Q: What does r²SCAN give for ZrRh$_3$ in contact with InP(001)?
A: The energy per unit interface area is -0.33 J m⁻².

Q: What does a dielectric-dependent hybrid+SOC give for the Ba$_{0.5}$Ca$_{0.5}$ZrO$_3$/BiYO$_3$ heterojunction on Ba$_{0.5}$Ca$_{0.5}$ZrO$_3$(001)?
A: The VBM of the first layer relative to the second layer is -1.507 eV, the calculated band gap of the first layer is 5.555 eV and the calculated band gap of the second layer is 3.593 eV.

Task: estimate the r²SCAN+rVV10 result for Si(111) with a Sr(0001) overlayer.
Answer: shortest film–substrate distance 3.01 Å

Task: estimate the r²SCAN+rVV10 with HSE06 band edges result for YOF(0001) contacted by FePt(001) (remark: this method failed a lab check: a barrier's change between two metals on one substrate).
Answer: electron barrier height 2.49 eV and hole barrier height 4.17 eV

Task: estimate the HSE06+SOC result for the CdSeTe (Te fraction 0.625)/InGaSb (In fraction 0.5) heterojunction on CdSe$_{0.375}$Te$_{0.625}$(110) (remark: this method failed a lab check: barrier for electrons).
Answer: CBM of the second layer relative to the first layer -0.094 eV

Task: estimate the r²SCAN+rVV10 with HSE06 band edges result for a cubic CdS(110)/ScAlO$_3$(100) stack.
Answer: VBM of the film relative to the substrate 2.00 eV and CBM of the film relative to the substrate -2.43 eV

Task: estimate the a dielectric-dependent hybrid+SOC result for the AgTaO$_3$/PbSn$_{0.75}$Ti$_{0.25}$O$_3$ heterojunction on PrScO$_3$(001) (remark: this method failed a lab check: barrier for electrons).
Answer: CBM of the second layer relative to the first layer 0.236 eV

Q: What does r²SCAN give for Hf3Al on amorphous Al2O3 (remark: a learned potential made the glass)?
A: The workfunction of the detached gate metal is 3.608 eV and the unrelaxed work of adhesion is 3.041 J m⁻².

Q: What does r²SCAN+rVV10 with HSE06 band edges give for a Bi$_4$Ge$_3$O$_{12}$(110)/cubic LaAlO$_3$(110) stack?
A: The VBM of the film relative to the substrate is -0.67 eV.

Task: estimate the r²SCAN+rVV10 result for CuGaTe$_2$(110) with an InGaAs$_2$(100) [zincblende (110)] overlayer.
Answer: interfacial work of separation 1.23 J m⁻², shortest cross-interface distance d$_{min}$ 2.34 Å and interface dipole potential step 0.11 eV

Q: What does r²SCAN+rVV10 with HSE06 band edges give for a hexagonal CdSe(10$\bar{1}$0)/MgWO$_4$(11$\bar{1}$) stack?
A: The VBM of the film relative to the substrate is 2.75 eV and the CBM of the film relative to the substrate is -0.61 eV.

Q: What does r²SCAN+rVV10 give for Pb$_2$ZrTiO$_6$(110) [perovskite (100)] with a Ta(110) overlayer?
A: The shortest film–substrate distance is 2.04 Å and the interface dipole barrier is 1.91 eV.